Simulation summary

| compound | system | method | remark | result |
|---|---|---|---|---|
| Fe_i in amorphous Si₃N₄ | charge state q = 0, arithmetic mean over cells | r2SCAN | a learned potential made the glass; charge or spin leaves the guest in some cells | Bader charge of Fe at the transition state of migration 0.61 e; M_tot at the migration TS 3 μ_B; nearest-neighbor distance of Fe at the transition state of migration 1.96 angstrom; glass strain energy at the top of the migration barrier 3.53 eV |
| iron interstitial in hydrogenated silicon nitride glass (SiN:H), 20 at.% hydrogen | q = +2, average of the lowest-energy sites of the cells | r2SCAN | the glass is a bond-switching model; the guest binds to a flaw of the glass in some cells | Bader effective charge of Fe, positive for electron loss 1.25 e; net spin magnetization 4 μ_B |